Relaxed structures from a DFT study of the reaction La-O-H* + GaMe3 → La-O-GaMe2* + CH4 (next cycle's ligand exchange; following O-H* + LaCp3 → O-La(C5H5)2* + CpH and then O-La(C5H5)2* + H2O → O-La(C5H5)(OH)* + CpH and then O-La(C5H5)(OH)* + H2O → O-La(OH)2* + CpH; the grafted La is bonded to two O and two OH of the surface) on α-cristobalite SiO2(101) with 4.9 single silanols per nm²

They can include metastable forms, forms that only their symmetry keeps from distorting, and reference structures, such as a clean host or a free molecule. Many lattices were held, and may come from another functional. Learned potentials proposed many of the starting structures, and made any amorphous part.

A slab (17 H, 1 La, 66 O and 32 Si atoms), relaxed in r2SCAN+rVV10 with the first 40 atoms held:
116
Lattice="12.8567 0 0 -2.0524 12.6918 0 0 0 27.5" pbc="T T F"
H 7.08 2.814 6
H 3.353 5.987 6
H -0.375 9.16 6
H 8.755 12.333 6
H 1.73 0.184 6.474
H 10.859 3.357 6.474
H 7.132 6.53 6.474
H 3.405 9.703 6.474
O 5.86 1.102 7.332
O 2.133 4.275 7.332
O 11.262 7.448 7.332
O 7.535 10.621 7.332
Si 6.589 2.542 7.355
Si 2.862 5.715 7.355
Si -0.866 8.888 7.355
Si 8.264 12.061 7.355
Si 2.254 0.294 7.843
O 9.266 0.518 7.774
Si 11.383 3.467 7.843
O 5.539 3.691 7.774
Si 7.656 6.64 7.843
O 1.812 6.864 7.774
Si 3.929 9.813 7.843
O 10.942 10.037 7.774
O 0 2.816 7.898
O 9.129 5.989 7.898
O 5.402 9.162 7.898
O 1.675 12.335 7.898
Si 5.232 0.017 8.345
O 2.383 1.84 8.29
Si 1.505 3.19 8.345
O 11.512 5.013 8.29
Si 10.634 6.363 8.345
O 7.785 8.186 8.29
Si 6.907 9.536 8.345
O 4.058 11.358 8.29
O 7.806 2.577 8.414
O 4.078 5.75 8.414
O 0.351 8.923 8.414
O 9.48 12.096 8.414
Si 10.775 11.236 8.85
Si 9.11 1.722 8.85
O 10.409 2.679 8.866
Si 5.379 4.894 8.853
O 6.68 5.851 8.863
Si 1.65 8.064 8.854
O 2.952 9.022 8.867
O -0.773 12.186 8.868
O 5.268 0.625 9.844
O 1.53 3.812 9.834
O 10.663 7.012 9.819
O 6.904 10.189 9.824
O 5.198 4.322 10.348
O 1.456 7.48 10.347
O 10.52 10.649 10.331
O 8.943 1.148 10.353
O 0.074 2.14 11.248
O 9.182 5.341 11.201
Si 9.977 6.752 11.25
O 5.436 8.525 11.226
Si 4.537 0.433 11.267
Si 0.869 3.557 11.282
Si 6.241 9.926 11.266
O 1.708 11.703 11.262
O 3.569 1.675 11.566
O -0.162 4.767 11.598
O 8.952 7.955 11.58
O 5.219 11.132 11.643
Si 9.411 1.385 11.887
Si 5.651 4.543 11.889
Si 1.915 7.692 11.887
Si 11.027 10.829 11.857
O -0.365 10.175 12.01
O 7.127 3.933 12.146
O 3.39 7.092 12.146
O 10.865 0.761 12.189
O -1.685 12.389 12.243
O 9.515 2.948 12.261
O 5.782 6.115 12.252
O 2.019 9.26 12.259
Si 1.152 10.62 12.344
O 5.69 0.433 12.446
Si 12.433 1.097 12.393
O 1.998 3.572 12.434
Si 8.673 4.323 12.363
O 11.129 6.753 12.386
Si 4.934 7.481 12.374
O 7.402 9.939 12.391
Si -0.401 5.894 12.738
Si 8.719 9.062 12.741
Si 5.016 12.299 12.731
O 8.313 0.621 12.808
Si 3.344 2.729 12.815
O 4.597 3.778 12.828
O 0.862 6.9 12.829
O 9.991 10.056 12.834
O 8.917 5.037 13.811
O 5.164 8.187 13.828
O 1.326 11.341 13.769
O -0.143 1.747 13.86
H 9.825 4.982 14.147
O 8.366 8.319 14.148
H 0.78 1.709 14.158
O 3.21 1.953 14.188
O -0.757 5.183 14.161
H 6.069 8.14 14.17
O 4.71 11.697 14.231
H 8.687 7.415 14.26
H -0.331 4.339 14.351
H 4.89 10.762 14.394
H 1.144 11.061 14.737
La 4.649 0.48 15.244
O 1.413 11.493 16.2
O 5.822 1.551 16.661
H 1.118 11.016 16.976
H 6.341 2.063 17.281

A slab (2 C, 1 Ga, 22 H, 1 La, 66 O and 32 Si atoms), relaxed in r2SCAN+rVV10 with the first 40 atoms held:
124
Lattice="12.8567 0 0 -2.0524 12.6918 0 0 0 27.5" pbc="T T F"
H 7.08 2.814 6
H 3.353 5.987 6
H -0.375 9.16 6
H 8.755 12.333 6
H 1.73 0.184 6.474
H 10.859 3.357 6.474
H 7.132 6.53 6.474
H 3.405 9.703 6.474
O 5.86 1.102 7.332
O 2.133 4.275 7.332
O 11.262 7.448 7.332
O 7.535 10.621 7.332
Si 6.589 2.542 7.355
Si 2.862 5.715 7.355
Si -0.866 8.888 7.355
Si 8.264 12.061 7.355
Si 2.254 0.294 7.843
O 9.266 0.518 7.774
Si 11.383 3.467 7.843
O 5.539 3.691 7.774
Si 7.656 6.64 7.843
O 1.812 6.864 7.774
Si 3.929 9.813 7.843
O 10.942 10.037 7.774
O 0 2.816 7.898
O 9.129 5.989 7.898
O 5.402 9.162 7.898
O 1.675 12.335 7.898
Si 5.232 0.017 8.345
O 2.383 1.84 8.29
Si 1.505 3.19 8.345
O 11.512 5.013 8.29
Si 10.634 6.363 8.345
O 7.785 8.186 8.29
Si 6.907 9.536 8.345
O 4.058 11.358 8.29
O 7.806 2.577 8.414
O 4.078 5.75 8.414
O 0.351 8.923 8.414
O 9.48 12.096 8.414
Si 10.775 11.234 8.843
Si 9.115 1.721 8.856
O 10.408 2.684 8.865
Si 5.378 4.892 8.853
O 6.679 5.85 8.863
Si 1.651 8.062 8.851
O 2.951 9.023 8.864
O -0.778 12.192 8.869
O 5.26 0.648 9.832
O 1.5 3.851 9.813
O 10.667 7.02 9.817
O 6.867 10.197 9.829
O 5.198 4.303 10.345
O 1.474 7.435 10.326
O 10.518 10.618 10.311
O 9.021 1.146 10.373
O 9.168 5.384 11.209
Si 9.971 6.789 11.246
Si 4.529 0.477 11.259
O 0.109 2.215 11.315
Si 0.867 3.657 11.276
O 5.445 8.586 11.318
Si 6.243 9.99 11.305
O 1.682 11.769 11.296
O 3.572 1.744 11.54
O -0.176 4.847 11.604
O 8.952 8 11.561
O 5.25 11.208 11.723
Si 1.956 7.719 11.848
Si 11.079 10.802 11.814
Si 9.463 1.421 11.912
Si 5.672 4.55 11.876
O -0.317 10.161 11.954
O 7.144 3.927 12.135
O 3.41 7.078 12.137
O 2.098 9.295 12.11
O 9.556 2.995 12.24
O 5.816 6.127 12.19
O -1.656 12.381 12.153
O 10.926 0.838 12.315
O 5.684 0.505 12.424
Si 12.518 1.095 12.388
O 2.042 3.729 12.371
Si 8.68 4.347 12.358
O 11.109 6.798 12.397
Si 4.948 7.476 12.401
O 7.45 10.014 12.387
Si 1.196 10.62 12.369
Si -0.389 5.989 12.742
Si 8.744 9.105 12.728
O 8.349 0.684 12.834
Si 3.336 2.815 12.766
O 0.877 6.987 12.815
O 10.045 10.067 12.827
Si 5.005 12.405 12.78
O 4.63 3.8 12.852
O 8.907 5.04 13.82
O 0.184 1.633 13.875
H 1.165 1.833 13.912
O 5.156 8.053 13.904
O 1.323 11.131 13.856
O 3.006 2.044 14.116
O 8.393 8.369 14.139
H 9.809 4.992 14.166
O -0.722 5.315 14.189
H 6.071 8.108 14.212
H 8.726 7.471 14.262
O 4.62 11.921 14.299
H -0.037 4.803 14.629
H 9.39 11.59 14.741
H 5.263 11.463 14.847
La 4.016 0.176 15.152
H -0.552 11.612 15.215
H 10.415 0.224 15.315
C 9.235 12.302 15.555
O -0.43 12.447 15.685
Ga 0.006 0.732 15.814
H 1.29 2.815 16.464
H 9.014 11.735 16.463
H -0.443 3.05 16.792
C 0.384 2.337 16.85
O 4.85 0.19 17.13
H 0.552 2.105 17.904
H 5.084 0.123 18.057

A slab (2 C, 1 Ga, 22 H, 1 La, 66 O and 32 Si atoms), relaxed in r2SCAN+rVV10 with the first 40 atoms held:
124
Lattice="12.8567 0 0 -2.0524 12.6918 0 0 0 27.5" pbc="T T F"
H 7.08 2.814 6
H 3.353 5.987 6
H -0.375 9.16 6
H 8.755 12.333 6
H 1.73 0.184 6.474
H 10.859 3.357 6.474
H 7.132 6.53 6.474
H 3.405 9.703 6.474
O 5.86 1.102 7.332
O 2.133 4.275 7.332
O 11.262 7.448 7.332
O 7.535 10.621 7.332
Si 6.589 2.542 7.355
Si 2.862 5.715 7.355
Si -0.866 8.888 7.355
Si 8.264 12.061 7.355
Si 2.254 0.294 7.843
O 9.266 0.518 7.774
Si 11.383 3.467 7.843
O 5.539 3.691 7.774
Si 7.656 6.64 7.843
O 1.812 6.864 7.774
Si 3.929 9.813 7.843
O 10.942 10.037 7.774
O 0 2.816 7.898
O 9.129 5.989 7.898
O 5.402 9.162 7.898
O 1.675 12.335 7.898
Si 5.232 0.017 8.345
O 2.383 1.84 8.29
Si 1.505 3.19 8.345
O 11.512 5.013 8.29
Si 10.634 6.363 8.345
O 7.785 8.186 8.29
Si 6.907 9.536 8.345
O 4.058 11.358 8.29
O 7.806 2.577 8.414
O 4.078 5.75 8.414
O 0.351 8.923 8.414
O 9.48 12.096 8.414
Si 1.65 8.065 8.848
Si 10.774 11.236 8.839
Si 9.111 1.718 8.855
O 10.409 2.679 8.865
Si 5.377 4.893 8.858
O 6.682 5.845 8.865
O 2.954 9.019 8.866
O -0.778 12.191 8.869
O 5.276 0.643 9.839
O 1.515 3.844 9.817
O 10.644 6.996 9.832
O 6.938 10.179 9.823
O 1.445 7.471 10.333
O 10.514 10.63 10.31
O 8.985 1.124 10.357
O 5.173 4.34 10.363
O 1.756 11.69 11.246
Si 4.607 0.403 11.29
O 0.103 2.187 11.279
Si 0.878 3.62 11.271
O 9.203 5.356 11.289
Si 9.992 6.768 11.29
O 5.506 8.534 11.279
Si 6.302 9.946 11.283
O 3.611 1.634 11.625
O -0.151 4.807 11.629
O 8.99 7.982 11.643
O 5.293 11.16 11.621
Si 1.974 7.694 11.847
Si 11.104 10.805 11.8
Si 9.425 1.363 11.899
Si 5.669 4.532 11.897
O -0.294 10.144 11.895
O 3.439 7.051 12.04
O 7.136 3.886 12.089
O 10.908 0.762 12.225
O 9.542 2.932 12.244
O 2.111 9.256 12.214
O -1.61 12.385 12.154
Si 12.48 1.063 12.328
O 5.806 6.092 12.305
Si 1.208 10.599 12.329
O 2.048 3.636 12.377
Si 8.668 4.287 12.389
O 11.165 6.775 12.407
Si 4.964 7.468 12.38
O 7.479 9.969 12.39
O 5.74 0.381 12.461
O 8.353 0.607 12.837
Si 3.357 2.753 12.788
Si -0.351 5.955 12.761
O 0.934 6.93 12.828
Si 8.8 9.12 12.789
O 10.091 10.1 12.842
Si 5.058 12.247 12.8
O 4.633 3.751 12.863
O 0.045 1.635 13.848
O 1.251 11.205 13.8
H 0.993 1.908 13.906
O 8.79 4.894 13.887
O 5.185 8.083 13.87
H 4.975 9.014 14.027
O 2.985 2.035 14.172
H 9.668 5.142 14.2
O -0.66 5.297 14.22
O 4.905 11.442 14.187
O 8.652 8.499 14.275
H 7.83 8.031 14.461
H 0.046 4.82 14.663
H 8.951 11.821 14.665
H 4.422 11.864 14.951
H 9.992 0.468 15.215
La 3.48 0.111 15.266
C 8.796 12.535 15.478
H -1.214 11.538 15.638
Ga 12.449 0.902 15.778
O -0.932 12.424 15.9
O 3.479 12.592 16.137
H 1.05 2.892 16.412
H 8.541 11.968 16.377
H 12.19 3.3 16.6
H 6.171 0.05 16.836
C 0.079 2.517 16.755
H 0.151 2.333 17.83

A slab (2 C, 1 Ga, 22 H, 1 La, 66 O and 32 Si atoms), relaxed in r2SCAN+rVV10 with the first 40 atoms held:
124
Lattice="12.8567 0 0 -2.0524 12.6918 0 0 0 27.5" pbc="T T F"
H 7.08 2.814 6
H 3.353 5.987 6
H -0.375 9.16 6
H 8.755 12.333 6
H 1.73 0.184 6.474
H 10.859 3.357 6.474
H 7.132 6.53 6.474
H 3.405 9.703 6.474
O 5.86 1.102 7.332
O 2.133 4.275 7.332
O 11.262 7.448 7.332
O 7.535 10.621 7.332
Si 6.589 2.542 7.355
Si 2.862 5.715 7.355
Si -0.866 8.888 7.355
Si 8.264 12.061 7.355
Si 2.254 0.294 7.843
O 9.266 0.518 7.774
Si 11.383 3.467 7.843
O 5.539 3.691 7.774
Si 7.656 6.64 7.843
O 1.812 6.864 7.774
Si 3.929 9.813 7.843
O 10.942 10.037 7.774
O 0 2.816 7.898
O 9.129 5.989 7.898
O 5.402 9.162 7.898
O 1.675 12.335 7.898
Si 5.232 0.017 8.345
O 2.383 1.84 8.29
Si 1.505 3.19 8.345
O 11.512 5.013 8.29
Si 10.634 6.363 8.345
O 7.785 8.186 8.29
Si 6.907 9.536 8.345
O 4.058 11.358 8.29
O 7.806 2.577 8.414
O 4.078 5.75 8.414
O 0.351 8.923 8.414
O 9.48 12.096 8.414
Si 10.776 11.235 8.843
Si 9.115 1.72 8.856
O 10.408 2.684 8.865
Si 5.378 4.892 8.853
O 6.68 5.85 8.864
Si 1.651 8.062 8.851
O 2.951 9.023 8.864
O -0.778 12.192 8.869
O 5.258 0.647 9.832
O 1.502 3.85 9.813
O 10.665 7.018 9.818
O 6.869 10.199 9.828
O 5.199 4.304 10.345
O 1.475 7.437 10.327
O 10.518 10.62 10.311
O 9.019 1.142 10.371
O 9.165 5.388 11.216
Si 9.97 6.792 11.249
Si 4.529 0.481 11.261
O 0.102 2.219 11.314
Si 0.865 3.658 11.274
O 5.442 8.588 11.312
Si 6.241 9.991 11.302
O 1.682 11.772 11.303
O 3.572 1.748 11.54
O -0.175 4.851 11.6
O 8.954 8.006 11.566
O 5.248 11.209 11.716
Si 1.956 7.722 11.85
Si 11.079 10.807 11.814
Si 9.459 1.418 11.911
Si 5.672 4.553 11.877
O -0.319 10.165 11.956
O 7.142 3.929 12.142
O 3.409 7.082 12.14
O 2.096 9.297 12.113
O -1.655 12.387 12.15
O 9.553 2.993 12.234
O 5.815 6.13 12.188
O 10.922 0.836 12.313
O 5.686 0.512 12.424
Si 12.513 1.098 12.386
O 2.036 3.727 12.374
Si 8.679 4.345 12.362
O 11.109 6.8 12.399
Si 4.949 7.48 12.399
O 7.446 10.015 12.387
Si 1.194 10.622 12.374
Si -0.389 5.99 12.74
Si 8.743 9.112 12.731
O 8.347 0.682 12.834
Si 3.335 2.818 12.768
O 0.876 6.988 12.816
O 10.042 10.077 12.828
Si 5.002 12.403 12.777
O 4.625 3.808 12.851
O 8.912 5.026 13.827
O 0.177 1.638 13.873
H 1.156 1.837 13.91
O 5.164 8.061 13.899
O 1.317 11.131 13.862
O 3.009 2.048 14.118
O 8.389 8.384 14.144
H 9.818 4.978 14.166
O -0.719 5.31 14.186
H 6.08 8.099 14.208
H 8.757 7.504 14.294
O 4.614 11.912 14.292
H -0.036 4.783 14.612
H 9.381 11.604 14.748
H 5.228 11.384 14.811
La 4.007 0.177 15.158
H -0.567 11.623 15.218
H 10.401 0.226 15.342
C 9.229 12.31 15.569
O -0.441 12.458 15.687
Ga -0.003 0.746 15.819
H 1.291 2.827 16.457
H 9.024 11.735 16.475
C 0.384 2.354 16.848
H -0.44 3.071 16.79
O 4.83 0.178 17.14
H 0.555 2.124 17.902
H 5.073 0.112 18.064

A slab (2 C, 1 Ga, 22 H, 1 La, 66 O and 32 Si atoms), relaxed in r2SCAN+rVV10 with the first 40 atoms held:
124
Lattice="12.8567 0 0 -2.0524 12.6918 0 0 0 27.5" pbc="T T F"
H 7.08 2.814 6
H 3.353 5.987 6
H -0.375 9.16 6
H 8.755 12.333 6
H 1.73 0.184 6.474
H 10.859 3.357 6.474
H 7.132 6.53 6.474
H 3.405 9.703 6.474
O 5.86 1.102 7.332
O 2.133 4.275 7.332
O 11.262 7.448 7.332
O 7.535 10.621 7.332
Si 6.589 2.542 7.355
Si 2.862 5.715 7.355
Si -0.866 8.888 7.355
Si 8.264 12.061 7.355
Si 2.254 0.294 7.843
O 9.266 0.518 7.774
Si 11.383 3.467 7.843
O 5.539 3.691 7.774
Si 7.656 6.64 7.843
O 1.812 6.864 7.774
Si 3.929 9.813 7.843
O 10.942 10.037 7.774
O 0 2.816 7.898
O 9.129 5.989 7.898
O 5.402 9.162 7.898
O 1.675 12.335 7.898
Si 5.232 0.017 8.345
O 2.383 1.84 8.29
Si 1.505 3.19 8.345
O 11.512 5.013 8.29
Si 10.634 6.363 8.345
O 7.785 8.186 8.29
Si 6.907 9.536 8.345
O 4.058 11.358 8.29
O 7.806 2.577 8.414
O 4.078 5.75 8.414
O 0.351 8.923 8.414
O 9.48 12.096 8.414
Si 9.111 1.723 8.842
O 10.407 2.682 8.864
Si 5.38 4.893 8.85
O 6.679 5.852 8.863
Si 1.649 8.062 8.853
O 2.952 9.021 8.868
Si 10.776 11.237 8.85
O -0.772 12.187 8.868
O 5.272 0.621 9.847
O 1.539 3.822 9.828
O 10.669 7.018 9.817
O 6.872 10.176 9.836
O 8.958 1.13 10.334
O 5.211 4.293 10.337
O 1.438 7.467 10.339
O 10.531 10.659 10.338
O 0.095 2.138 11.231
O 9.149 5.391 11.201
Si 9.981 6.781 11.249
Si 4.558 0.419 11.277
Si 0.878 3.56 11.273
O 5.437 8.557 11.321
Si 6.245 9.955 11.31
O 1.724 11.689 11.273
O 3.58 1.658 11.582
O -0.163 4.758 11.591
O 8.983 8 11.584
O 5.255 11.178 11.713
Si 9.437 1.41 11.852
Si 5.671 4.534 11.872
Si 1.921 7.657 11.874
Si 11.046 10.843 11.861
O -0.35 10.175 12.014
O 3.39 7.036 12.091
O 10.881 0.769 12.175
O 9.572 2.986 12.169
O 7.143 3.912 12.152
O 5.804 6.107 12.201
O 2.03 9.226 12.249
O -1.656 12.403 12.245
Si 8.689 4.328 12.335
Si 1.175 10.587 12.33
Si 12.448 1.105 12.381
O 2.013 3.579 12.42
O 11.132 6.747 12.385
Si 4.921 7.449 12.397
O 7.438 9.971 12.4
O 5.684 0.407 12.472
Si -0.403 5.879 12.735
O 8.319 0.73 12.796
Si 3.357 2.738 12.807
O 4.615 3.777 12.821
O 0.867 6.878 12.828
Si 8.745 9.092 12.759
Si 5.061 12.348 12.806
O 10.018 10.087 12.854
O -0.145 1.774 13.844
O 8.938 4.974 13.815
O 1.362 11.294 13.776
O 5.036 8.015 13.906
H 9.858 4.942 14.125
H 0.774 1.743 14.154
O 3.212 1.985 14.196
O -0.771 5.157 14.152
H 5.91 8.236 14.248
O 8.42 8.347 14.166
H -0.375 4.293 14.322
H 8.719 7.436 14.268
O 4.882 11.807 14.326
H 1.156 10.986 14.71
H 9.872 2.126 14.919
H 5.094 12.537 14.996
La 4.615 0.434 15.153
H 5.899 4.424 15.186
O 6.59 1.201 15.774
C 9.529 2.384 15.925
Ga 7.604 2.699 15.913
C 6.524 4.316 16.078
H 7.137 5.213 16.18
H 10.086 3.263 16.259
O 1.423 11.544 16.273
H 9.773 1.541 16.576
H 5.852 4.244 16.939
H 1.271 10.967 17.023

A slab (2 C, 1 Ga, 22 H, 1 La, 66 O and 32 Si atoms), relaxed in r2SCAN+rVV10 with the first 40 atoms held:
124
Lattice="12.8567 0 0 -2.0524 12.6918 0 0 0 27.5" pbc="T T F"
H 7.08 2.814 6
H 3.353 5.987 6
H -0.375 9.16 6
H 8.755 12.333 6
H 1.73 0.184 6.474
H 10.859 3.357 6.474
H 7.132 6.53 6.474
H 3.405 9.703 6.474
O 5.86 1.102 7.332
O 2.133 4.275 7.332
O 11.262 7.448 7.332
O 7.535 10.621 7.332
Si 6.589 2.542 7.355
Si 2.862 5.715 7.355
Si -0.866 8.888 7.355
Si 8.264 12.061 7.355
Si 2.254 0.294 7.843
O 9.266 0.518 7.774
Si 11.383 3.467 7.843
O 5.539 3.691 7.774
Si 7.656 6.64 7.843
O 1.812 6.864 7.774
Si 3.929 9.813 7.843
O 10.942 10.037 7.774
O 0 2.816 7.898
O 9.129 5.989 7.898
O 5.402 9.162 7.898
O 1.675 12.335 7.898
Si 5.232 0.017 8.345
O 2.383 1.84 8.29
Si 1.505 3.19 8.345
O 11.512 5.013 8.29
Si 10.634 6.363 8.345
O 7.785 8.186 8.29
Si 6.907 9.536 8.345
O 4.058 11.358 8.29
O 7.806 2.577 8.414
O 4.078 5.75 8.414
O 0.351 8.923 8.414
O 9.48 12.096 8.414
Si 5.374 4.893 8.844
Si 9.109 1.725 8.853
O 10.41 2.677 8.866
O 6.679 5.846 8.864
Si 1.652 8.064 8.853
O 2.952 9.025 8.865
Si 10.776 11.236 8.853
O -0.773 12.187 8.868
O 5.263 0.626 9.845
O 1.532 3.811 9.834
O 10.673 7.006 9.823
O 6.93 10.169 9.829
O 5.139 4.291 10.316
O 1.469 7.481 10.346
O 10.537 10.657 10.342
O 8.942 1.191 10.376
O 9.166 5.365 11.199
Si 4.526 0.434 11.265
O 0.073 2.154 11.26
Si 0.875 3.57 11.287
Si 9.996 6.759 11.262
O 5.428 8.559 11.274
Si 6.255 9.944 11.272
O 1.683 11.715 11.265
O 3.576 1.684 11.58
O -0.151 4.78 11.604
O 8.98 7.977 11.581
O 5.275 11.204 11.568
Si 5.638 4.527 11.835
Si 9.406 1.428 11.909
Si 1.931 7.699 11.885
Si 11.029 10.844 11.873
O 7.109 3.875 12.012
O 3.401 7.089 12.144
O -0.364 10.193 12.055
O 10.855 0.8 12.219
O 5.805 6.102 12.154
O 2.033 9.271 12.246
O 9.493 2.984 12.337
Si 8.616 4.347 12.332
O -1.697 12.407 12.254
O 5.679 0.407 12.445
Si 12.431 1.118 12.406
O 2.004 3.576 12.439
O 11.139 6.74 12.402
Si 4.952 7.456 12.379
O 7.409 9.953 12.408
Si 1.163 10.624 12.355
Si 8.728 9.069 12.749
Si 5.026 12.308 12.705
O 8.313 0.653 12.843
Si 3.355 2.745 12.825
O 4.605 3.798 12.824
Si -0.378 5.896 12.761
O 0.867 6.931 12.823
O 9.987 10.081 12.851
O 8.744 5.151 13.744
O 1.367 11.35 13.781
O -0.152 1.767 13.877
O 5.195 8.038 13.872
O 8.389 8.306 14.147
H 0.77 1.74 14.177
O 3.243 1.982 14.206
O -0.624 5.19 14.199
H 8.691 7.389 14.215
H 6.114 8.082 14.169
O 4.696 11.63 14.156
H -0.307 4.287 14.307
H 9.126 4.681 14.496
H 1.259 11.036 14.736
H 5.422 11.326 14.713
H 7.513 11.887 14.988
La 4.741 0.489 15.183
H 9.992 3.017 15.166
Ga 8.361 1.235 15.974
O 6.578 1.302 15.968
C 9.335 2.932 16.039
C 7.185 12.164 15.997
H 8.622 3.759 16.09
O 1.616 11.5 16.256
H 6.546 11.372 16.403
H 8.088 12.195 16.611
H 9.979 2.979 16.921
H 1.493 10.901 16.993
